Calculated properties

Crystal, Symmetry, System, Method, Density of states within about 0.2 eV of the Fermi level [states/eV per atom]
trigonal Al3CoCuNi, "P3m1, No. 156", (11-20)-plane biaxial strain: -0.8%, DFT-HSE06, 0.271